YSc3S8 in P1 by WC (remark: doubtful: it includes the strain energy of another functional's geometry) -> ΔH_mix relative to YS2 (C2/m) and ScS2 (C2/m) 10.73 meV per atom
YScS4 in P-1 by WC (remark: doubtful: it includes the strain energy of another functional's geometry) -> ΔH_mix relative to YS2 (C2/m) and ScS2 (C2/m) 13.34 meV per atom